According to HSE06 at r2SCAN's lattice, a defect pair of a Be-on-Ga substitution and a Be-on-Ga substitution in alpha-gallium mononitride (defect charge -1, Cs point symmetry) has a mean distance from Be to 3 N neighbours (for the defect's Be with the shorter distance to its nearest N) of 1.713 Å and a mean distance from Be to 4 N neighbours (for the defect's Be with the longer distance to its nearest N) of 1.806 Å.